Simulation summary

MoSTe (P-6m2), neutral vacant S site, 54-atom cell, from the pure elements by MS-B86bl (remark: doubtful: it includes the strain energy of another functional's geometry) => energy of formation 3.34 eV
ScInAl2N4 (C2/m), (010) surface, 6.1 Å film by DFT (r2SCAN) => ionization potential (IP) 4.38 eV
NaGeBiTe3 (Cm) by DFT (PBEsol) => length of lattice vector a 7.478 Å, lattice constant b 4.308 Å, unit-cell parameter c 11.13 Å, ρ 6.364 g/cm3, average distance from each atom to its closest neighbor 3.050 Å, average nearest-neighbor distance around Bi (CN = 6) 3.114 Å
SnCd5ZnO8 (Immm) by AM05 (remark: doubtful: the cell and its end members may not have kept one structure) => ΔH_mix relative to Cd6SnO8 (Fm-3m) and Zn6SnO8 (Fm-3m) 22.18 meV atom⁻¹
tetragonal zircon VBiO4 (I41/amd), Bi-site Cd, 1 in 6 by r2SCAN+D3(BJ)-ATM => energy of substitution 2.23 eV
In2Pt5Rh (Pbam), neutral Rh on the In site, 32-atom cell by DFT (r2SCAN) => electronic density of states near the Fermi level (within about 0.4 eV) 0.852 states/eV per atom
AlVO3 (P21/m) by DFT (PBEsol) (remark: not the ground state) => frequency of the lowest Γ-point optical mode (negative values denote imaginary frequencies) 170.9 cm^-1
WP2 (C2/m), (010) surface, 7.9 Å film by optB88-vdW (remark: doubtful: it includes the strain energy of another functional's geometry) => surface energy σ 1.96 J/m^2
Nb5GaSn2 (C2/c) by HSE03 => electronic density of states near the Fermi level (within about 0.4 eV) 0.505 states/eV per atom
CuLuSi (P63/mmc) by rev-vdW-DF2 => electronic density of states near the Fermi level (within about 0.4 eV) 0.386 states/eV per atom
CoFe7Mn2 (P1) by DFT (PBEsol) => average volume per atom 10.8 Å^3/atom
ordered Sn0.25Si0.25Ge0.5 (Imm2), (110) face, 11.8 Å film, hydrogen-capped by DFT-LDA => ionization potential (IP) 4.61 eV
InTi2Hf3 (Cmmm) by DFT (PBEsol) => Debye temperature derived from elastic moduli 258.1 K
AgCrP2S6 (P2/c), sheet, 2 layers by DFT-LDA (remark: not the ground state) => EA 5.16 eV
ordered Mg0.4Hg0.6S0.8Se0.2 (I-4m2) by DFT (PBEsol) => CBM effective mass 0.08 m_0
SnCdTe2 (P4/mmm) by RPA@r2SCAN => ΔH_mix relative to SnTe (Fm-3m) and CdTe (Fm-3m) -5.152 meV atom⁻¹